With r2SCAN, we obtain for Sc3Ti5N8 (R-3m, no. 166) a formation energy from the elements of -2.0 eV atom⁻¹.
With TM, we obtain for the (001) surface of Ca4Sn2N (I41/amd, no. 141) (21.5 Å slab) a work function of 3.6 eV.
With HISS, we obtain for the (100) surface of CaTi2WO8 (C2/m, no. 12) (7.0 Å slab) a theoretical bandgap of 5.1 eV.
Calculations on a 2D slab of MnPdO4 (C2/m, no. 12) (2 layers thick) with r2SCAN (remark: not the ground state) yield a total magnetic moment per atom of 0.5 μB/atom.